Cd₃In₂GaP₃Se₃ (Cm), ε_biax = +1.6% in the (010) plane, all other strains zero | LDA | computed direct gap E_g,dir: 0.153 eV
ordered Hg₀.₂₅Zn₀.₇₅S (R3m) | GGA-PBEsol | volume: 20.6 Å³/atom
Bi₂GaO₄F (C2/m) | r²SCAN (remark: without LO-TO splitting) | highest optical phonon frequency at Γ: 541 cm-1
Y₂InCu₃ (P4mm) | r²SCAN | density: 6.942 g cm⁻³ | mean nearest-neighbour distance: 2.746 angstrom | unit-cell edge length a: 3.337 angstrom | unit-cell edge length c: 10.38 angstrom | average nearest-neighbor distance at the 14-coordinate In site: 3.250 angstrom
ordered Mg₀.₇₅Zn₀.₂₅O (C2/m) | r²SCAN | softest optical mode frequency at q = 0 (negative if unstable): 156.3 cm-1 | average lattice thermal conductivity at 300 K: 14.77 W/m·K | average lattice thermal conductivity of the isotopically pure crystal at 300 K: 15.37 W/m·K
InAl3N3Sb (Pm) | GGA-PBEsol | volume: 15.9 Å³/atom
CaYSbS (R3m) | PET-OMat-S (machine-learned potential) | volume: 27.1 Å³/atom
NbIrCo (P63/mmc), at 12 GPa | optB86b-vdW | density of states within about 0.2 eV of the Fermi energy: 0.771 states/eV per atom
Zr₂PtH₂ (I4/mmm) | GGA-PBEsol | softest optical mode frequency at q = 0 (negative if unstable): 120.2 cm-1
chalcopyrite MgSiP₂ (I4̄2d), -2.25% axial strain along [001] at fixed cross-section | HSE | computed band gap: 1.86 eV; vs lab value: unstrained MgSiP2 (chalcopyrite, I-42d): band gap = 2.03 eV (298 K, pseudodirect, E perpendicular to c, photoconductivity)
CaRhSi (P4/nmm) | GGA-PBEsol | enthalpy of formation: -0.87 eV per atom
ordered GeS₀.₂₅Se₀.₂₅Te₀.₅ (R3m), at p = 4.5 GPa | HISS | computed band gap: 0.42 eV
Ag₃VTe₄ (P4̄3m), (110) biaxial strain, ε = +1% | HISS | volume: 34.9 Å³/atom
Na₃Cu₂AuC₆ (C2/m) | PET-MAD-S 1.6 (machine-learned potential) | volume: 17.3 Å³/atom
LiAuCl₂ (I4̄2d) | r2SCAN+D3(BJ) | computed direct gap E_g,dir: 1.496 eV
Y₂MoO₆ (I4̄2m) | GGA-PBEsol | C33: 215.9 GPa | C44: 23.79 GPa | ν (Hill average): 0.373 | polycrystalline longitudinal elastic wave velocity v_l: 6.087 km s⁻¹ | isotropic aggregate V_S: 2.737 km s⁻¹ | θ_D^el: 381.4 K
WAgNi4 (F-43m) | GGA-PBEsol | enthalpy of formation: 0.09 eV per atom
Pt₇Mg (Fm3̄m) | EAM (force field) | softest optical mode frequency at q = 0 (negative if unstable): 60.29 cm-1
Pt4AlGa3 (Im-3m) | GGA-PBEsol | volume: 14.6 Å³/atom
Co₂Ni₃Ru₃ (Immm) | SevenNet-0 (machine-learned potential) | bulk modulus B: 248 GPa
Li₃HF₂ (Immm) | GGA-PBEsol | low-frequency dielectric constant: 9.5
Y3InO (Pm-3m) | LDA (VWN) | density of states within about 0.4 eV of the Fermi energy: 0.643 states/eV per atom
Ga₂AlPAs₂ (Imm2) | HSE | computed direct gap E_g,dir: 2.006 eV | hole effective mass (harmonic mean over directions): 0.228 mₑ
RePt₅ (Cmmm) | PBEsol+SOC | computed band gap: 0.00 eV
CaMgNi₄ (F4̄3m) | PET-OMat-S (machine-learned potential) (remark: without LO-TO splitting) | highest optical phonon frequency at Γ: 288 cm-1
Na2CaGeCl6 (R3) | vdW-DF-C09 | G_H: 8.50 GPa | polycrystalline Young's modulus (Hill): 23.56 GPa | C11: 48.44 GPa | C12: 31.26 GPa | C13: 29.05 GPa
Ba₂Au₃Ga (Pmm2) | GGA-PBEsol | volume: 27.0 Å³/atom
TaVWRu (P4mm), under uniaxial strain of -1.5% in the [110] direction | GGA-PBEsol | density of states within about 0.2 eV of the Fermi energy: 0.517 states/eV per atom | avg. Fermi velocity v_F: 3.372 10⁵ m/s | energy difference ΔE with respect to the unstrained lattice: 2.942 meV per atom | uniaxial stress σ (positive in tension): -4.133 GPa
W₃TiC₄ (P6̄m2) | PBEsol+DMFT | largest screened d-shell local moment in the paramagnetic phase: 0.214 μB | largest equal-time local magnetic moment of any d shell: 1.531 μB | ratio of the quasiparticle effective mass to the band mass: 1.121
ordered Ba₀.₂₅Sr₀.₂₅Ca₀.₅O (P4/mmm) | r²SCAN | enthalpy of formation: -2.89 eV per atom
NiCuAs (F-43m) | PBEsol+DMFT | largest screened d-shell local moment in the paramagnetic phase: 0.069 μB | largest equal-time local magnetic moment of any d shell: 0.979 μB | ratio of the quasiparticle effective mass to the band mass: 1.190
MgScCuSn (F4̄3m) | SOGGA11 | softest optical mode frequency at q = 0 (negative if unstable): 65.75 cm-1